Simulation summary

* Ti2GaAl (Cmmm, #65), Vac_Ga⁰, 32-atom supercell, elemental reference states: PET-OMAD-S (machine-learned potential) defect formation energy 2.84 eV
* B11 ZrAg (P4/nmm): PBEsol density of states within about 0.2 eV of the Fermi level 0.562 states/eV per atom, mean Fermi velocity 4.778 10⁵ m/s
* Zr2Pt2SeS7, sheet: PBE (remark: doubtful: the cell and its end members may not have kept one structure) energy of mixing from Pt4SeS7 and Zr4SeS7 as such sheets 69.85 meV/atom
* Sb4S3SeTe2, Sn_Sb (site 3 of 4) in a sheet, sublattice concentration 1/16: PBEsol largest spin moment on one atom 0.106 μB
* VCrCl6 (R3, #146), two-dimensional structure, 2-layer: rev-vdW-DF2 work function 6.05 eV
* Nb3CN2 (Amm2): PET-OMat-S (machine-learned potential) shear modulus (Hill average) 185.1 GPa, Young's modulus (Hill average) 459.5 GPa, Poisson's ratio (Hill average) 0.241
* (11-20) CaCuP surface (P6_3/mmc, #194), 6.1 Å slab: rev-vdW-DF2 (remark: doubtful: it includes the strain energy of another functional's geometry) surface energy 1.31 J/m²
* (100) GaAl4As5 surface (I-4, #82), 4.5 Å slab: r²SCAN ionization potential 4.79 eV
* Ni2B (I4/mcm, #140): r²SCAN density of states within about 0.4 eV of the Fermi level 0.608 states/eV per atom
* cubic ScN, C_N, sublattice concentration 1/16: HSE06 (remark: doubtful) net spin moment of the cell 0.250 μB, largest spin moment on one atom 0.087 μB
* NaCl, thin (110)-oriented layer, ca. 8 Å thick, outermost sodium exchanged for lithium: HSE06@PBE electron affinity 2.10 eV
* HfCoGa (P-62m, #189): PBEsol lattice constant a 6.873 Å, lattice constant c 3.268 Å, density 11.45 g/cm³, mean distance to the nearest neighbour 2.541 Å, shortest distance between two atoms 2.441 Å